First-principles data

LAK + Landauer transport run on interstitial nitrogen in the asymmetric Σ75 52.2° grain boundary (3 -4 0)/(2 -11 10) of body-centred cubic molybdenum, site no. 76 of 147 in order of increasing energy from a machine-learning potential, 0.67 solutes per nm² (remark: the same calculation in r2SCAN missed its lab check on pure metals' clean boundaries) finished: excess specific resistance relative to the clean boundary = 0.019 fΩ m², specific resistance = 1.02 fΩ m², ⟨R⟩ for electrons impinging from the (3 -4 0) grain = 54.0 %, ⟨R⟩ for electrons impinging from the (2 -11 10) grain = 53.3 %, specific Landauer conductance (per unit area) = 0.5270 ×10¹⁵ S/m²